Crystal, Symmetry, Theory, Result, measured
Mn2Mg11O13, #71, r²SCAN+U, density 3.90 g/cm³; energy above competing phases 13 meV/atom, -
AlFe3Sc2, #194, DFT-r2SCAN, density 5.15 g/cm³; energy above competing phases 10 meV/atom; cohesive energy 4.53 eV/atom; states at Fermi level 0.67 per eV per atom, -
LiMg6Ga, Amm2, DFT-r2SCAN, density 2.23 g/cm³; energy above competing phases 50 meV/atom; cohesive energy 1.89 eV/atom; states at Fermi level 0.31 per eV per atom, -
ScAgGe, P-62m, DFT-r2SCAN, density 6.79 g/cm³; energy above competing phases -5 meV/atom; cohesive energy 4.19 eV/atom; states at Fermi level 0.15 per eV per atom, -
Ti3MgN4, #65, DFT-r2SCAN, density 4.87 g/cm³; energy above competing phases -2 meV/atom; cohesive energy 6.13 eV/atom; states at Fermi level 0.31 per eV per atom, -
α-YbH2, -, DFT-r2SCAN, density 8.84 g/cm³; energy above competing phases -8 meV/atom; cohesive energy 2.94 eV/atom, density = 8.09 g/cm³ (orthorhombic)
Ni3Ti-type Pd3Hf, -, DFT-r2SCAN, density 13.13 g/cm³; energy above competing phases -121 meV/atom; cohesive energy 5.57 eV/atom; states at Fermi level 0.15 per eV per atom, -
AgGdTe2, #113, DFT-r2SCAN, density 7.08 g/cm³; energy above competing phases 0 meV/atom; cohesive energy 3.93 eV/atom, "AgGdTe2 (tetragonal, AgGdTe2 type): density = 7.02 g/cm³ (X-ray)"
Y3Ge2, #127, r²SCAN+rVV10, density 5.64 g/cm³; energy above competing phases 78 meV/atom; cohesive energy 5.15 eV/atom; states at Fermi level 0.55 per eV per atom, -
Mn5As3O12Cl, #176, r²SCAN+U, density 4.56 g/cm³; energy above competing phases 3 meV/atom, -
GaPt2Mg4Ge, #123, DFT-r2SCAN, density 7.91 g/cm³; energy above competing phases 175 meV/atom; cohesive energy 3.61 eV/atom; states at Fermi level 0.32 per eV per atom, -
HgSrNa, #139, r²SCAN+rVV10, density 5.33 g/cm³; energy above competing phases 43 meV/atom; cohesive energy 1.62 eV/atom; states at Fermi level 0.44 per eV per atom, -
TbScO3, Pnma, DFT-HSE06, density 6.81 g/cm³; energy above competing phases 19 meV/atom, -
Li2ZnSnS4, Pc, DFT-r2SCAN, density 3.16 g/cm³; energy above competing phases -23 meV/atom; cohesive energy 3.50 eV/atom, Li2ZnSnS4 (phase not stated): density = 3.173 g/cm³ (calculated from X-ray cell)
TbFe6Ge6, Cmcm, DFT-r2SCAN, density 8.32 g/cm³; energy above competing phases 2 meV/atom; states at Fermi level 0.35 per eV per atom, -
ZrSrSe3, #62, DFT-r2SCAN, density 5.26 g/cm³; energy above competing phases 12 meV/atom; cohesive energy 4.90 eV/atom, -
AuLaLi2, #59, DFT-r2SCAN, density 6.37 g/cm³; energy above competing phases 30 meV/atom; states at Fermi level 0.64 per eV per atom, -
Sc3Sb2Te, I4/mmm, DFT-r2SCAN, density 5.50 g/cm³; energy above competing phases 23 meV/atom; cohesive energy 4.44 eV/atom; states at Fermi level 0.36 per eV per atom, -
Zr8C5, R-3m, DFT-r2SCAN, density 6.27 g/cm³; energy above competing phases 26 meV/atom; cohesive energy 7.26 eV/atom; states at Fermi level 0.30 per eV per atom, -
Ni2Bi3, R-3c, DFT-r2SCAN, density 11.15 g/cm³; cohesive energy 3.20 eV/atom; states at Fermi level 0.55 per eV per atom, -
CaF2-type CoSi2, -, DFT-r2SCAN, density 5.09 g/cm³; energy above competing phases -82 meV/atom; cohesive energy 5.09 eV/atom; states at Fermi level 0.32 per eV per atom, "density = 4.95 g/cm³ (cubic), cohesive energy = 341.1 kcal/mol (latent heat of sublimation)"
Cd4Rb3, #63, r²SCAN+rVV10, density 4.34 g/cm³; energy above competing phases 39 meV/atom; cohesive energy 1.14 eV/atom; states at Fermi level 0.61 per eV per atom, -
TaScC, #59, DFT-r2SCAN, density 8.53 g/cm³; energy above competing phases 6 meV/atom; cohesive energy 7.14 eV/atom; states at Fermi level 0.30 per eV per atom, -
Ta2Ge, I4/mcm, DFT-r2SCAN, density 14.37 g/cm³; energy above competing phases 59 meV/atom; cohesive energy 6.93 eV/atom; states at Fermi level 0.59 per eV per atom, -
Ba9Nb2O(CN2)N8, P-1, DFT-r2SCAN, density 5.58 g/cm³; energy above competing phases -25 meV/atom; cohesive energy 5.13 eV/atom, -
Ag3Al, P63/mmc, DFT-r2SCAN, density 8.74 g/cm³; energy above competing phases 34 meV/atom; cohesive energy 3.08 eV/atom; states at Fermi level 0.31 per eV per atom, "Ag3Al (Mn type (cP20), P4332): density = 8.7 g/cm³"
tetragonal TiZn2O4, -, DFT-r2SCAN, density 5.33 g/cm³; energy above competing phases 12 meV/atom; cohesive energy 5.05 eV/atom, "TiZn2O4 (spinel, Fd-3m): density = 5.12 g/cm³"
SnK2As2S6, #147, r²SCAN+rVV10, density 3.23 g/cm³; energy above competing phases -30 meV/atom; cohesive energy 3.45 eV/atom, SnK2As2S6 (phase not stated): density = 3.18 g/cm³ (calculated from X-ray cell)
Sc2InAl2, P4/mbm, DFT-r2SCAN, density 4.25 g/cm³; energy above competing phases 112 meV/atom; cohesive energy 3.96 eV/atom; states at Fermi level 0.31 per eV per atom, -
cristobalite-type BAsO4, -, DFT-r2SCAN, density 3.63 g/cm³; energy above competing phases -60 meV/atom; cohesive energy 5.23 eV/atom, "density = 3.64 g/cm³ (tetragonal, 298 K)"
Tb2CaS4, #227, DFT-r2SCAN, density 4.23 g/cm³; energy above competing phases 48 meV/atom, -
NbMoSe4, Cm, optB86b-vdW, density 6.69 g/cm³; energy above competing phases 8 meV/atom; states at Fermi level 0.46 per eV per atom, -